Simulation summary

Calculations on antipolar orthorhombic (Pbca) HfO2 with Ga on 9.38% of the cation sites and V on 9.38% of the cation sites (stress-free, one quasi-random Hf26Ga3V3O64 cell) with r2SCAN+rVV10 yield a cell volume per cation of 32.03 Å^3.
Calculations on Al on Zr's site next to Al on Zr's site in monoclinic ZrO2 (P21/c) (charge -1, spin 1/2, about C1 symmetry, nucleus: Al with 4 O at 1.84 to 1.88 Å, part of the defect, 2.65 Å from the atom with the most spin) with DD-PBE0 on HSE06 geometries (remark: this charge is never the stable one; the isotropic part lacks core polarization) yield an isotropic component of the aluminum-27 hyperfine interaction of -11.8 MHz and a ²⁷Al anisotropic hyperfine constant b (A∥ = a + 2b) of 0.37 MHz.
Calculations on Ga on P's site in zinc-blende GaP (F-43m) (charge +1, spin 3/2, about Td symmetry, nucleus: P with 4 Ga at 2.35 to 2.36 Å, 7.72 Å from the atom with the most spin, mean of 12 alike) with r2SCAN on HSE06 geometries (remark: the ground state is unsure; the isotropic part lacks core polarization) yield a ³¹P Fermi contact hyperfine constant of 8.33 MHz and an anisotropic part of the ³¹P hyperfine tensor, (A∥ − a_iso)/2 of 2.10 MHz.
Calculations on the aqueous conversion of [Cd(C4H4O6)(OH)(H2O)2]⁻ (distorted octahedral, singlet, ligand bound by 2 alcohol OH and 1 carboxyl O, protonated at coordinated alcohol O ×2) to [Cd(C4H4O6)(OH)(H2O)]⁻ (tetrahedral, singlet, ligand bound by 1 alcohol OH and 1 carboxyl O, protonated at alcohol O and coordinated alcohol O) (balanced by liquid water; ligand, in any protonation state: L-tartrate) with r2SCAN-D4/SMD//B3LYP-D4 with no outer waters (remark: not checked against measurements) yield a ΔG⦵ at 25 °C of 8.3 kJ/mol.